DFT results

1. Al15Ir7Ti8 [Imm2]: DFT-r2SCAN elastic constant (C44) 115 GPa, elastic constant (C55) 106 GPa, elastic constant (C66) 84.4 GPa
2. Br6CoCu2 [Ibam]: r2SCAN+U+rVV10 energy above hull 103 meV/atom, density 4.53 g/cm³